Simulation summary

Iodine trapped by the cobalt vacancy in CoSi [P213] was studied in RPBE on rescaled r2SCAN geometries (remark: not checked against measurements; the small cell strains the interstitial, raising its energy), where its log10 of the vacancy concentration per host atom required to trap 50% of the I at 100 °C equals -43.8, its log10 of the vacancy concentration per host atom required to trap 50% of the I at 400 °C equals -24.1 and its log10 of the vacancy concentration per host atom required to trap 50% of the I at 800 °C equals -15.0.

Iodine trapped by the titanium vacancy in TiSi2 [Cmcm] was studied in r²SCAN (remark: not checked against measurements; the lowest interstitial has a host atom off its site, which may take a high barrier to reach; the small cell strains the interstitial, raising its energy), where its log10 of the vacancy concentration per host atom required to trap 50% of the I at 100 °C equals -43.2, its log10 of the vacancy concentration per host atom required to trap 50% of the I at 400 °C equals -24.2 and its log10 of the vacancy concentration per host atom required to trap 50% of the I at 800 °C equals -15.3.

I trapped at a vacancy in Pd [Fm-3m] was studied in RPBE on rescaled r2SCAN geometries (remark: not checked against measurements; run without spin, though r2SCAN would give the crystal moments; the small cell strains the interstitial, raising its energy), where its log10 of the vacancy concentration per host atom required to trap 50% of the I at 100 °C equals -58.7, its log10 of the vacancy concentration per host atom required to trap 50% of the I at 400 °C equals -32.6 and its log10 of the vacancy concentration per host atom required to trap 50% of the I at 800 °C equals -20.4.